Calculated properties

[PET-OMat-S (machine-learned potential)] SnSi2C3 (space group P6_3mc, No. 186): lowest q = 0 optical phonon frequency ν_opt (minus sign if imaginary) = 72.36 1/cm
[LDA] tetragonal perovskite KNbO3, under biaxial strain of +1.5% in the (001) plane: lowest q = 0 optical phonon frequency ν_opt (minus sign if imaginary) = -207.8 1/cm, mean electronic dielectric constant ε∞ = 6.323, long-wavelength index of refraction (isotropic average) = 2.514, optical anisotropy Δn (ne − no) = -0.078; vs measured: unstrained KNbO3 (Amm2): electronic permittivity 4.69, refractive index 2.3; unstrained KNbO3 (orthorhombic, Amm2): size of the birefringence 0.1323 (single crystal, at 1064 nm)
[PET-OMAD-S (machine-learned potential)] rock-salt ScN (space group Fm-3m), +2.25% shear strain between [001] and [110]: lowest q = 0 optical phonon frequency ν_opt (minus sign if imaginary) = 339.9 1/cm
[PBEsol] CsCl-type ScRu, ε_[110] = -1.5%, uniaxial: lowest q = 0 optical phonon frequency ν_opt (minus sign if imaginary) = 216.9 1/cm
[PBE] fluorite-type NiSi2, +2% biaxial strain parallel to (111), zero out-of-plane strain: lowest q = 0 optical phonon frequency ν_opt (minus sign if imaginary) = 268.1 1/cm
[LDA] Cd2PI (space group P3m1, No. 156), under biaxial strain of -1.6% in the (0001) plane: lowest q = 0 optical phonon frequency ν_opt (minus sign if imaginary) = 27.41 1/cm
[PBEsol] Bi2O2S (space group I4/mmm, No. 139): lowest q = 0 optical phonon frequency ν_opt (minus sign if imaginary) = 57.33 1/cm
[PET-OMat-S (machine-learned potential)] trigonal Te, under biaxial strain of -1% in the (0001) plane: lowest q = 0 optical phonon frequency ν_opt (minus sign if imaginary) = 78.11 1/cm
[MACE-MPA-0 (machine-learned potential)] ScInN2 (space group R-3m, No. 166), under biaxial strain of +1% in the (0001) plane: lowest q = 0 optical phonon frequency ν_opt (minus sign if imaginary) = 85.96 1/cm
[MACE-MPA-0 (machine-learned potential)] LuSc2N3 (space group Immm): lowest q = 0 optical phonon frequency ν_opt (minus sign if imaginary) = 171.9 1/cm
[MACE-MPA-0 (machine-learned potential)] BaPbNb2O6 (space group P4/mmm, No. 123): lowest q = 0 optical phonon frequency ν_opt (minus sign if imaginary) = 11.59 1/cm
[PBE] In2GaAlSe6 (space group P-6m2, No. 187): lowest q = 0 optical phonon frequency ν_opt (minus sign if imaginary) = -109.4 1/cm
[MACE-MPA-0 (machine-learned potential)] Ca3Ag3PAs2 (space group P-6): lowest q = 0 optical phonon frequency ν_opt (minus sign if imaginary) = 70.23 1/cm
[PET-MAD-S 1.6 (machine-learned potential)] KIn2Ga (space group F-43m, No. 216): lowest q = 0 optical phonon frequency ν_opt (minus sign if imaginary) = 73.03 1/cm
[MACE-MPA-0+D3(BJ) (machine-learned potential)] Ti3AlN (space group Pm-3m), +3% uniaxial strain along [110], other dimensions held: lowest q = 0 optical phonon frequency ν_opt (minus sign if imaginary) = 174.1 1/cm
[PET-MAD-S 1.6+D3(BJ) (machine-learned potential)] WMoO4 (space group P-6m2, No. 187), ε_[1-100] = -1%, uniaxial: lowest q = 0 optical phonon frequency ν_opt (minus sign if imaginary) = 21.00 1/cm